[GFN1-xTB (tight binding)] Nb (Fm-3m) (remark: doubtful: the cell is unstable against strain in DFT): elastic stiffness constant C11 = 35.38 GPa, elastic stiffness constant C12 = 109.1 GPa, elastic stiffness constant C44 = -25.46 GPa
[BLYP] In3GaTe4, sheet, +3% biaxial strain in its plane: calculated min. direct gap = 0.916 eV
[DFT-r2SCAN] Sr2RuSnO6 (P4/mmm): D(E) averaged from about 0.2 eV below to about 0.2 eV above EF = 0.198 states/eV per atom, spin polarization near EF = -90.17 %, maximum local spin moment = 1.158 Bohr magnetons
[DFT-PBE] V2SiC (P4/mmm): K0 = 188 GPa
[CHGNet 0.3.0 (machine-learned potential)] NiAl3 (R-3m), +0.75% biaxial strain in the (0001) plane: strain energy Es = 0.581 meV atom⁻¹, mean in-plane stress σ∥ (positive = tensile) = 0.877 GPa
[PBE+D3(BJ)] InAsO4 (P3121): electron effective mass = 0.38 m_0
[optB88-vdW] NbN (niobium mononitride) (P63mc): D(E) averaged from about 0.2 eV below to about 0.2 eV above EF = 0.307 states/eV per atom, ⟨vF⟩ = 3.043 10⁵ m/s
[DFT-PBE] ordered NiGe0.25Si0.75 (Pm), (001) in-plane biaxial strain of +2%: cell length a = 5.362 angstrom, b-axis lattice constant = 3.432 angstrom, c-axis length = 5.595 angstrom, density = 6.316 g/cm³, average nearest-neighbor distance ⟨dNN⟩ = 2.319 angstrom, min. Ni–1NN distance = 2.294 angstrom
[DFT-PBE] Na2MnZnP2 (P-4m2): volume = 18.7 Å³ per atom
[DFT-PBE] Cu2I3 (R-3c), at a pressure of 8 GPa: cell length a = 6.693 angstrom, c-axis length = 18.56 angstrom, density = 7.028 g/cm³, average nearest-neighbor distance ⟨dNN⟩ = 2.706 angstrom, mean Cu-site bond distance (CN = 7) = 2.773 angstrom
[DFT-PBEsol] ordered W0.5Mo0.5Se0.5STe0.5, ultrathin sheet, uniaxial Δa/a0 = +1.6%, with a the shortest lattice vector (remark: doubtful): IP = 5.90 eV
[r2SCAN+rVV10] NbMoS3Se, ultrathin sheet, uniaxial Δa/a0 = -0.75%, with a the shortest lattice vector: calculated E_gap = 0.00 eV
[SevenNet-l3i5+D3(BJ) (machine-learned potential)] InAlO3 (R32), (10-10) in-plane biaxial strain of +2%: volume = 11.0 Å³ per atom
[SevenNet-l3i5+D3(BJ) (machine-learned potential)] GeCO4 (F-43m) (remark: without LO-TO splitting): maximum zone-center phonon frequency (no LO-TO splitting) = 1181 1/cm
[PW91] Ge2N2Te, ultrathin sheet: E_vac − EF = 5.33 eV
[DFT-PBEsol] Fe5Co4Pd (P4/m), under uniaxial strain of -1.6% in the [110] direction: net magnetization = 2.06 μB per atom
[DFT-PBE] MnAuAl4 (I422), under uniaxial strain of -0.75% in the [001] direction: D(E) averaged from about 0.2 eV below to about 0.2 eV above EF = 0.375 states/eV per atom, spin polarization near EF = 7.77 %, maximum local spin moment = 2.250 Bohr magnetons, uniaxial stress (tension positive) = -1.115 GPa
[DFT-r2SCAN] NaCo2F7 (C2/c): maximum local spin moment = 3.190 Bohr magnetons
[DFT-HSE06] ScMg2Se3F (P-6m2), (0001) in-plane biaxial strain of +1.5%: calculated min. direct gap = 2.643 eV
[DFT-PBE] RuCoAl2 (Fm-3m), -2.4% uniaxial strain along [111]: lowest q = 0 optical phonon frequency ν_opt (minus sign if imaginary) = 213.5 1/cm
[DFT-PBEsol] ordered Ba0.5Sr0.5TiO3 (I4mm) (remark: doubtful): orientationally averaged effective hole mass (harmonic average) = 1.159 m_0
[PBE+U] Co5CdO8 (F-43m): maximum local spin moment = 2.670 Bohr magnetons
[HSE03] YInAlN3 (P4mm) (remark: doubtful: the step to a band edge, which was taken from another method's bands, may not hold here): calculated min. direct gap = 1.092 eV
[optB86b-vdW] Ru3Rh (Pm-3m), (110) in-plane biaxial strain of +3%: volume = 14.2 Å³ per atom